* Ru(EtCp)2 adsorbed on bare β-Si3N4(0001), coverage 0.67 per nm², intact: rev-vdW-DF2//r2SCAN+rVV10 (remark: not checked against measurements; partly dissociated, with a bond stretched by over 18%; the surface is metastable, as it has a lower form) adsorption energy, defined as E(adsorbate/surface) − E(surface) − E(free adsorbate) -3.37 eV
* SiH4 adsorbed on Si-terminated IrSi(011) (axes b < a < c) precovered with 4.4 PF3 per nm², in-plane cell area 1.57 nm²: r2SCAN+rVV10//rev-vdW-DF2 (remark: the same calculation in rev-vdW-DF2 missed its lab check on clean surfaces) energy of adsorption (negative = exothermic) -0.26 eV
* SiH2Cl2 adsorbed on Si-terminated PtSi(011) (axes b < a < c) precovered with 3.8 CH2CHCH2 per nm², 1.58 nm² cell: rev-vdW-DF2 (remark: this method missed its lab check on clean surfaces) energy of adsorption (negative = exothermic) -0.41 eV, E$_{ads}$ − E$_{ads}$(clean surface), positive if weaker -0.06 eV
* Ir(EtCp)(CO)2 adsorbed on Ir(111) precovered with 7.4 O per nm², in-plane cell area 1.61 nm²: r2SCAN+rVV10//rev-vdW-DF2 (remark: the same calculation in rev-vdW-DF2 missed its lab check on clean surfaces) energy of adsorption (negative = exothermic) -2.62 eV
* RhCl3 adsorbed on Rh(111) precovered with 5.0 C2H5 per nm², 1.01 nm² cell: RPBE//rev-vdW-DF2 (remark: the same calculation in rev-vdW-DF2 missed its lab check on clean surfaces; an adsorbed state may be short-lived; it may split as it lands) energy of adsorption (negative = exothermic) -1.39 eV, E$_{ads}$ − E$_{ads}$(clean surface), positive if weaker 1.70 eV
* SiH(NMe2)3 adsorbed on bare MgO(100), non-dissociative adsorption, θ = 0.71 nm⁻²: HSE06-D3//r2SCAN+rVV10 (remark: not checked against measurements) adsorption energy, defined as E(adsorbate/surface) − E(surface) − E(free adsorbate) -1.20 eV
* adsorbed cyclo[C(CHCH$_3$)CHCHCHCH] on the Al-terminated NiAl(100) surface: r2SCAN+rVV10//rev-vdW-DF2 (remark: the same calculation in rev-vdW-DF2 missed its lab check) energy of adsorption (negative = exothermic) -3.67 eV, reaction energy of formation from gaseous CH$_4$ and gaseous H$_2$ 5.67 eV
* SiH$_2$Cl$_2$* on Cl-precovered Ni-terminated δ-Ni$_2$Si(100) (cell axes ordered b < a < c, 5.7 Cl per nm²), in-plane cell area 1.05 nm²: optB88-vdW//rev-vdW-DF2 (remark: the same calculation in rev-vdW-DF2 missed its lab check on clean surfaces; the layer rearranges into a higher form than its reference, and a lower one may exist) energy of adsorption (negative = exothermic) -1.21 eV
* CH3CH(CH3)CH3 adsorbed on Al-terminated γ-TiAl(110) precovered with 4.4 Al(CH3) per nm², in-plane cell area 1.37 nm²: optB88-vdW//rev-vdW-DF2 (remark: the same calculation in rev-vdW-DF2 missed its lab check on clean surfaces) energy of adsorption (negative = exothermic) -0.47 eV, E$_{ads}$ − E$_{ads}$(clean surface), positive if weaker -0.07 eV
* HN(CH3)2 adsorbed on Al-terminated D023-ZrAl3(110): optB88-vdW//rev-vdW-DF2 (remark: the same calculation in rev-vdW-DF2 missed its lab check) energy of adsorption (negative = exothermic) -1.27 eV, ΔE$_f$ (vs. CH$_4$(g), NH$_3$(g), H$_2$(g)) 0.61 eV
* ethanethiol adsorbed on clean GaP(110), non-dissociative adsorption, θ = 0.80 nm⁻²: ωB97M-V//r2SCAN+rVV10 (remark: the same calculation in r2SCAN+rVV10 missed its lab check) adsorption energy, defined as E(adsorbate/surface) − E(surface) − E(free adsorbate) -1.06 eV
* adsorbed HCOOH on Mo(110) with preadsorbed N(CH$_3$)$_2$ at 4.5 per nm², in-plane cell area 1.12 nm²: RPBE//rev-vdW-DF2 (remark: the same calculation in rev-vdW-DF2 missed its lab check on clean surfaces; the layer rearranges into a higher form than its reference, and a lower one may exist) energy of adsorption (negative = exothermic) 0.34 eV, E$_{ads}$ − E$_{ads}$(clean surface), positive if weaker 1.01 eV